Computed values

r2SCAN run on Sr2NiGa2 (space group C2/m) finished: interband ε2 (3 eV) = 6.9, interband ε2 (5 eV) = 3.8
r2SCAN run on PdAg2Au6 (space group C2/m) finished: interband ε2 (0.5 eV) = 68, interband ε2 (0.75 eV) = 31, interband ε2 (1 eV) = 15, interband ε2 (1.25 eV) = 11, interband ε2 (1.5 eV) = 10, interband ε2 (2 eV) = 11
r2SCAN run on half-Heusler MnIrSb finished: interband ε2 (3 eV) = 14, interband ε2 (5 eV) = 8.0
r2SCAN run on Ba2Ag7Zn2 (space group C2/m) finished: interband ε2 (3 eV) = 4.5, interband ε2 (5 eV) = 4.2
r2SCAN run on CaAu4Si (space group Cmcm) finished: interband ε2 (0.5 eV) = 85, interband ε2 (0.75 eV) = 71, interband ε2 (1 eV) = 49, interband ε2 (1.25 eV) = 35, interband ε2 (1.5 eV) = 26, interband ε2 (2 eV) = 14
r2SCAN run on Mg4Ni2GaAl (space group P-6m2) finished: interband ε2 (3 eV) = 23, interband ε2 (5 eV) = 5.3
r2SCAN run on Y4Pt2Ag (space group R-3m) finished: interband ε2 (3 eV) = 4.1, interband ε2 (5 eV) = 9.6
r2SCAN run on CaRh6Sb3As (space group P-6m2) finished: interband ε2 (3 eV) = 13, interband ε2 (5 eV) = 8.2
r2SCAN run on PtAg8Au2 (space group Immm) finished: interband ε2 (3 eV) = 5.4, interband ε2 (5 eV) = 3.9
r2SCAN run on CeCo4B (space group P6/mmm) finished: interband ε2 (0.5 eV) = 81, interband ε2 (0.75 eV) = 47, interband ε2 (1 eV) = 46, interband ε2 (1.25 eV) = 37, interband ε2 (1.5 eV) = 32, interband ε2 (2 eV) = 26
r2SCAN run on Ti2RuRh9 (space group P4/mmm) finished: interband ε2 (3 eV) = 27, interband ε2 (5 eV) = 5.9
r2SCAN run on Nb5Ir4Au (space group P4/mmm) finished: interband ε2 (3 eV) = 22, interband ε2 (5 eV) = 13
r2SCAN run on ScCu8 (space group I4/mmm) finished: interband ε2 (0.5 eV) = 135, interband ε2 (0.75 eV) = 63, interband ε2 (1 eV) = 33, interband ε2 (1.25 eV) = 23, interband ε2 (1.5 eV) = 18, interband ε2 (2 eV) = 10
r2SCAN run on Mg2InSn2 (space group Cmmm) finished: interband ε2 (0.5 eV) = 42, interband ε2 (0.75 eV) = 20, interband ε2 (1 eV) = 21, interband ε2 (1.25 eV) = 38, interband ε2 (1.5 eV) = 22, interband ε2 (2 eV) = 13
r2SCAN run on Ti2Ni2Ga (space group P42/mnm) finished: interband ε2 (3 eV) = 16, interband ε2 (5 eV) = 9.9
r2SCAN run on Ca3Y3Si4 (space group Amm2) finished: interband ε2 (3 eV) = 12, interband ε2 (5 eV) = 7.8
r2SCAN run on Ti5Mo (space group P-1) finished: interband ε2 (0.5 eV) = 85, interband ε2 (0.75 eV) = 60, interband ε2 (1 eV) = 48, interband ε2 (1.25 eV) = 38, interband ε2 (1.5 eV) = 33, interband ε2 (2 eV) = 23
r2SCAN run on LiAgAl (space group P3m1) finished: interband ε2 (3 eV) = 16, interband ε2 (5 eV) = 3.1
r2SCAN+rVV10 run on Y3ScSb2 (space group Immm) finished: interband ε2 (0.5 eV) = 24, interband ε2 (0.75 eV) = 18, interband ε2 (1 eV) = 19, interband ε2 (1.25 eV) = 14, interband ε2 (1.5 eV) = 13, interband ε2 (2 eV) = 8.4
r2SCAN run on MgZrAgZn (space group F-43m) finished: interband ε2 (3 eV) = 6.2, interband ε2 (5 eV) = 9.7
r2SCAN run on Pd4AuBi (space group C2/m) finished: interband ε2 (0.5 eV) = 59, interband ε2 (0.75 eV) = 52, interband ε2 (1 eV) = 42, interband ε2 (1.25 eV) = 32, interband ε2 (1.5 eV) = 28, interband ε2 (2 eV) = 20
r2SCAN run on NiCuGa2 (space group Pnma) finished: interband ε2 (3 eV) = 18, interband ε2 (5 eV) = 10
r2SCAN run on sodium trichloride (NaCl3) (space group Pm-3n) finished: interband ε2 (3 eV) = 0.39, interband ε2 (5 eV) = 0.01
r2SCAN run on MgCo2B2 (space group Fddd) finished: interband ε2 (0.5 eV) = 71, interband ε2 (0.75 eV) = 20, interband ε2 (1 eV) = 18, interband ε2 (1.25 eV) = 30, interband ε2 (1.5 eV) = 27, interband ε2 (2 eV) = 15